Calculated properties

CHC on the (101) face of Al/Cu-terminated θ-CuAl$_{2}$ was studied in rev-vdW-DF2, where its net Bader charge on the adsorbate equals -2.50 e, its work function change on adsorption (one adsorbate per 1.41 nm²) equals -0.14 eV and its highest harmonic wavenumber of the adsorbate equals 2964 cm-1.
A C atom (bonded to 2 C and 2 Co) of intact adsorbed dicobalt hexacarbonyl tert-butylacetylene on hydroxylated monoclinic HfO2(-111), with 2.3 terminal OH and 2.3 bridging OH per nm² (coverage 0.76 per nm²) was studied in r2SCAN on r2SCAN+rVV10 geometries (remark: less sure, as electrons probably drifted into a level that the hole pulls down), where its Bader charge of C (with the core hole, counting its charge) equals -1.19 e and its adsorbate's gain of Bader electrons with the core hole (which overstates the charge transfer) equals 0.11.
wurtzite GaN with Mg on 16.7% of the cation sites and Ti on 16.7% of the cation sites ((0001) film at +2% biaxial strain, one quasi-random Ga32Mg8Ti8N48 cell) was studied in r2SCAN+rVV10, where its effective coordination number of Ga equals 3.9, its mean bond length of Ga equals 1.964 Å, its effective coordination number of Mg equals 3.9, its mean bond length of Mg equals 2.077 Å, its effective coordination number of Ti equals 3.9 and its mean bond length of Ti equals 1.937 Å.
Mg impurity at the bcc W Σ9 (114)[1-10] symmetric tilt GB (taking the place of tungsten atoms, 4.69 solute atoms per square nanometre) was studied in r2SCAN + Landauer transport (remark: this method missed its lab check on pure metals' clean boundaries; may not be converged), where its specific resistance added to the clean boundary's equals 0.26 fΩ m², its specific resistance equals 1.59 fΩ m², its mean electron reflection probability equals 58.0 % and its Landauer conductance per area equals 0.3651 ×10¹⁵ S/m².
the reaction Rh(hfac)(CO)2* + O* → Rh(CF3C(O)CC(CF3)O)(CO)2* + OH* on Rh(111) precovered with 7.6 O per nm² (1.57 nm² cell, hfac: hexafluoroacetylacetonate) was studied in rev-vdW-DF2 (remark: this method missed its lab check on clean surfaces' barriers; the layer has a lower arrangement that the search missed; the barrier may be too high, as the path starts above the reactants' lowest state; the layer rearranges into a higher form than its reference, and a lower one may exist; the search may have missed a lower arrangement of the layer; the clean surface's cell may differ in width), where its energy of the transition state less that on the clean surface, both relative to the gas equals 3.06 eV.
SiH$_{3}$CH$_{3}$* dissociation to SiH$_{2}$CH$_{3}$* and H* on the Ni/Si-terminated NiSi(111) surface at a preadsorbed CO coverage of 8.6 nm⁻² (simulation cell of 1.16 nm² in the surface plane) was studied in optB88-vdW//rev-vdW-DF2 (remark: the same calculation in rev-vdW-DF2 missed its lab check on clean surfaces' barriers; the surface itself rearranges; the layer rearranges into a higher form than its reference, and a lower one may exist), where its reverse activation barrier from the separately adsorbed products equals 1.31 eV.
An In atom (bonded to 5 O at 2.08 to 2.20 Å) in amorphous In-Ga-Zn oxide (In:Ga:Zn = 3:2:1) (defect-free, quenched sample 3) was studied in HSE06 on r2SCAN geometries (remark: such values missed their lab check, which had only other elements; a learned potential made the glass), where its quadrupole coupling C_Q of ¹¹⁵In equals 234 MHz.
Within CCSD(T)//ωB97X-D3(BJ), the fragmentation of an isolated Mo(SiH$_{3}$)F$_{5}$ molecule into MoF$_{5}$⁻ and SiH$_{3}$ upon electron attachment (remark: not checked against measurements; some of this molecule's thresholds have a large triples correction) is found to have a thermochemical threshold energy at 0 K of -2.36 eV.
Within rev-vdW-DF2, interstitial C at the coincidence interface of C54 TiSi2(001) with two sheets of graphene (one solute atom per 0.59 nm², matched at 1:4 surface cells, rotated by 0.1°, graphene strained by -2.8% and -3.4%, with a the shortest axis and c the longest) (remark: the same calculation in r2SCAN missed its lab check; an idealized interface, with no sites tried inside the graphene; may depend strongly on the coverage; the fracture surfaces are metastable) is found to have a Rice-Wang change in the work of separation per solute atom (negative if embrittling) (solute on the TiSi2 fracture surface) of -0.79 eV.
Zn in place of one Si atom 0.3 Å below the Si-terminated C49-TiSi2(021) surface (axes a < c < b) was studied in rev-vdW-DF2 (remark: the real surface would probably be partly covered by its own adatoms), where its height of Zn above the clean surface's top atoms equals -0.29 Å, its displacement of Zn from the lattice site equals 0.30 Å, its distance from Zn to the nearest Si equals 2.56 Å, its distance from Zn to the nearest Ti equals 2.70 Å, its Bader charge of Zn equals -0.07 e and its largest displacement of a host atom equals 0.13 Å.
Within r2SCAN on HSE06 geometries, substitutional lithium on the aluminum site neighboring substitutional sulfur on the nitrogen site in 2H-aluminum nitride (charge +2, spin 3/2, about C3v symmetry, nucleus: Al with 3 N at 1.85 to 1.86 Å and 1 S at 2.27 Å, 3.21 Å from the atom with the most spin, mean of 3 alike) (remark: the ground state is unsure) is found to have a quadrupole coupling eQVzz/h of ²⁷Al of 12.7 MHz and a net spin on the atom (in its Voronoi cell) of 0.010 electrons.
An In atom (with a share of the trapped electrons; neighbours O at 2.05, 2.17, 2.19 and 2.40 Å; nearest metal In at 2.94 Å; 1.55 Å from the defect) at an O vacancy (charge 0; the missing O was bonded to 2 In and 1 Zn; nearest metals In at 1.5 Å, In at 1.9 Å, Zn at 2.1 Å, Zn at 3.6 Å and In at 3.6 Å) in amorphous In-Zn-O with In:Zn = 2:1 was studied in DFT-r2SCAN (remark: a learned potential made the glass; includes a lasting rearrangement of the glass), where its gain of s electrons in the atom's sphere (relative to the same atom without the defect) equals 0.09.
TaCl$_{5}$ adsorbed on an aluminum-terminated Al$_{3}$Ta(110) slab precovered with 7.2 chlorine atoms per nm² (simulation cell of 1.4 nm² in the surface plane) was studied in rev-vdW-DF2 (remark: this method missed its lab check on clean surfaces; the surface itself rearranges; the layer rearranges into a lower form than its reference; may include a further rebuilding of the surface), where its adsorption energy (negative if bound) equals -0.68 eV.
Within DFT-r2SCAN, cubic ruthenium monosilicide [Pm-3m] (sheared along [11-1] on (123), cell otherwise free to relax) (remark: past the first instability in r2SCAN) is found to have a shortest Ru-Si distance (among the unstrained crystal's neighbours, at the highest stress) of 2.44 Å, a longest Ru-Si distance (among the unstrained crystal's neighbours, at the highest stress) of 2.97 Å, a shortest Ru-Ru distance (among the unstrained crystal's neighbours, at the highest stress) of 2.83 Å, a longest Ru-Ru distance (among the unstrained crystal's neighbours, at the highest stress) of 3.14 Å, a shortest Si-Si distance (among the unstrained crystal's neighbours, at the highest stress) of 2.83 Å and a longest Si-Si distance (among the unstrained crystal's neighbours, at the highest stress) of 3.14 Å.
Within DFT-r2SCAN, cubic cadmium telluride [F-43m] (compressive loading in the [110] direction, uniaxial stress state) is found to have a Young's modulus (at small strain) of 40 GPa.
Within rev-vdW-DF2, adsorbed CH$_{3}$ on the Ni-terminated δ-phase Ni$_{2}$Si(100) slab (lattice parameters b < a < c) with a preadsorbed CH$_{2}$CHCH$_{2}$ coverage of 2.9 nm⁻² (simulation cell of 1.05 nm² in the surface plane) (remark: this method missed its lab check on clean surfaces) is found to have an adsorption energy (negative if bound) of -2.02 eV and a change in adsorption energy from the clean surface (positive if weaker) of 0.16 eV.
Within DD-r2SCAN, substitutional aluminum on the silicon site neighboring a silicon-on-carbon antisite defect in 4H-silicon carbide (on the quasi-cubic site of C and the quasi-cubic site of Si, net spin 1 μB at charge 0 and 0 μB at charge -1) (remark: the pair isn't bound at some charges; such barriers missed their lab check, and real ones can be far lower) is found to have a classical capture barrier from the configuration-coordinate curves (electron capture at charge 0) of 1.16 eV, a Marcus capture barrier (electron capture at charge 0) of 1.21 eV and a Marcus capture barrier (hole capture at charge -1) of 0.76 eV.
Within RPBE//rev-vdW-DF2, the reaction IrCp(CO)2(g) + 29/2 O3(g) → Ir(s) + 7 CO2(g) + 29/2 O2(g) + 5/2 H2O(g) (remark: this method missed its lab check, putting depositions too far uphill) is found to have an electronic reaction energy of -52.26 eV, a reaction free energy with each gas at 1 bar (200 °C) of -57.60 eV, a reaction free energy with each gas at 1 bar (300 °C) of -58.77 eV and a reaction free energy with each gas at 1 bar (400 °C) of -59.92 eV.
thermal ALD of CoSi on Co/Si-terminated CoSi(100) from CoCp2, then SiH3N(CH3)2 (doses: 10 Pa for 2 s then 100 Pa for 10 s, with 5 s purges) was studied in a mean-field microkinetic model on r2SCAN+rVV10//rev-vdW-DF2 (worse than guessing on published processes) (remark: this model missed its lab check; growth from the precursor alone may be false; the model has no sink for the precursor's carbon, so any that stays limits growth; the slab's lower magnetic state isn't used; no growth of CoSi, with solid SiC favoured; that may be false, as this functional puts deposition too far uphill), where its net Co growth per cycle (300 °C) equals 0.00 atoms/nm² and its net Si growth per cycle (300 °C) equals 0.00 atoms/nm².
Substitutional silicon on the aluminum site in cubic ruthenium aluminide [Pm-3m] (CsCl-type structure, 108-site supercell) was studied in DFT-r2SCAN (remark: not checked against measurements), where its site preference energy (by which it's more stable than Si on Ru's site, in the Ru-rich limit) equals 2.47 eV.
The band of the O-H stretch of weakly hydrogen-bonded OH bonded to Hf and Si (one mode per cell) at the reacting site after the step O-HfCl3* + MeOH → O-HfCl2(OMe)* + HCl (earlier: HfCl4 binds at O-H and loses Cl as HCl) on hydroxylated α-cristobalite SiO$_{2}$(101) (single silanols, 4.9 OH/nm²) (lateral cell size 1.6 nm²) was studied in DFT-PBEsol (remark: such values missed their lab check in r2SCAN+rVV10; the product may have lower forms), where its harmonic wavenumber equals 3468 cm-1.
Within harmonic transition-state theory on rev-vdW-DF2, the reaction Ni(iPr-amd)2* → Ni(CH3CH(CH2)NC(CH3)NCH(CH3)CH3)(iPr-amd)* + H* on Al/Ni-terminated NiAl(110) precovered with 1.8 CH3CH(CH2)CH3 per nm² (1.64 nm² cell, iPr-amd: N,N'-diisopropylacetamidinate) (remark: this method missed its lab check on clean surfaces' barriers; may be too fast, as any rise to the separated fragments isn't counted) is found to have a log10 of the forward rate constant in s⁻¹ (200 °C) of 3.6, a log10 of the forward rate constant in s⁻¹ (300 °C) of 5.2 and a log10 of the forward rate constant in s⁻¹ (400 °C) of 6.3.
the gas-phase dissociative ionization e⁻ + ZnMe2(SMe2) → ZnMe2⁺ + Me2S + 2 e⁻ was studied in CCSD(T)//ωB97X-D3(BJ) (remark: not checked against measurements), where its thermochemical threshold energy at 0 K equals 9.27 eV.
Substitutional silicon on the phosphorus site in zinc-blende gallium phosphide (charge 0, spin 1/2, about Cs symmetry, nucleus: P with 4 Ga at 2.36 to 2.39 Å, 3.82 Å from the atom with the most spin, mean of 2 alike) was studied in r2SCAN on HSE06 geometries (remark: probably depends on the cell's size; sensitive to the k-mesh), where its net spin on the atom (in its Voronoi cell) equals 0.047 electrons.
A Si dangling bond (backed by two Si and one O) with B in place of the Si (charge 0; 1.1 Å into the Si from the interface; nearest its centre are B at 0.0 Å, O at 1.3 Å and Si at 2.0 Å) in a stack of HfO$_{2}$-on-silicon system with (001) substrate orientation was studied in PBEsol on HSE06 geometries (remark: atoms' shifts narrowly missed their lab check; one small model of the interface), where its initial-state O 1s binding-energy shift caused by the defect (one atom 3.8 Å from the defect's centre) equals 0.00 eV, its initial-state Si 2p binding-energy shift caused by the defect (mean over 2 atoms 3.9 Å from the defect's centre, the lower in value of 2 sorts there) equals 0.01 eV, its initial-state Si 2p binding-energy shift caused by the defect (mean over 2 atoms 3.9 Å from the defect's centre, the higher in value of 2 sorts there) equals 0.08 eV, its initial-state O 1s binding-energy shift caused by the defect (one atom 3.9 Å from the defect's centre) equals 0.11 eV and its initial-state Si 2p binding-energy shift caused by the defect (one atom 4.3 Å from the defect's centre) equals -0.04 eV.
Within r2SCAN+rVV10//rev-vdW-DF2, decomposition of N(CH$_{3}$)$_{2}$* to CH$_{3}$N* + CH$_{3}$* on D0₂₃-structured (I4/mmm) ZrAl$_{3}$(110) with Al termination (remark: not checked against measurements) is found to have a reaction energy (each species adsorbed separately) of -0.07 eV.
Within binary-encounter-Bethe (BEB) theory on Hartree-Fock orbitals with an ωB97M-V threshold, gaseous InH2(OMe) (name: dihydrido(methoxo)indium) (remark: not checked against measurements) is found to have a total electron-impact ionization cross section at 10 eV of 0.0443 Å², a total electron-impact ionization cross section at 12 eV of 0.370 Å², a total electron-impact ionization cross section at 15 eV of 1.32 Å² and a total electron-impact ionization cross section at 20 eV of 3.24 Å².
Within DFT-r2SCAN, an ordered alloy with Be on 1 of 8 In sites in InP [F-43m] (neutral In7BeP8 cell of symmetry F-43m, in tension along [111], other stresses relaxed) is found to have a transverse strain (along [1-10], at 12.5% tensile strain) of -2.3 %, a transverse strain (along [1-10], at 15% tensile strain) of -2.6 %, a transverse strain (along [1-10], at 17.5% tensile strain) of -2.7 %, a transverse strain (along [1-10], at 18.9% tensile strain) of -2.7 %, a transverse strain (along [1-10], at 19.5% tensile strain) of -2.7 % and a transverse strain (along [1-10], at 20% tensile strain) of -2.6 %.
An O atom (bonded to 1 In and 2 Ga; 3.22 Å from the defect) at an O vacancy (charge 0; the missing O was bonded to 3 Ga; nearest metals Ga at 1.5 Å, Ga at 1.7 Å, Ga at 1.9 Å, Ga at 3.6 Å and Ga at 3.6 Å) in amorphous In-Ga-O with In:Ga = 1:5 was studied in DFT-r2SCAN (remark: such values missed their lab check; a learned potential made the glass), where its quadrupole coupling C_Q of ¹⁷O equals 5.27 MHz and its field-gradient asymmetry η equals 0.16.
Within r2SCAN ΔSCF on r2SCAN+rVV10 geometries, a Cl atom (bonded to Hf; one of 2 alike) of intact adsorbed HfCl4 on bare zinc-blende ZnS(110) (coverage 0.82 per nm²) (remark: not checked against measurements) is found to have a core-level Cl 2p3/2 binding-energy shift (relative to Cl bonded to Hf in gaseous HfCl4) of -1.94 eV, an initial-state part of the Cl 2p3/2 shift (relative to Cl bonded to Hf in gaseous HfCl4) of -0.63 eV and a final-state (screening) part of the Cl 2p3/2 shift (relative to Cl bonded to Hf in gaseous HfCl4) of -1.31 eV.
A C atom (in a molecule with no bond to the surface; bonded to 2 C and Si) of intact adsorbed SiPh(OMe)3 on hydroxylated α-Al2O3(0001), with 15.3 bridging OH per nm² (coverage 0.73 per nm²) was studied in HSE06 ΔSCF on r2SCAN+rVV10 geometries (remark: not checked against measurements), where its core-level C 1s binding-energy shift (relative to C bonded to 2 C and Si in gaseous SiPh(OMe)3) equals -0.30 eV.
Within DFT-r2SCAN, an extra Ir atom in amorphous GeSe (charge 0, mean over cells' lowest sites) (remark: this method missed its lab check; a learned potential made the glass; charge or spin leaves the guest in some cells; an electronic state is unsure) is found to have a distance from Ir to its nearest atom of 2.38 Å.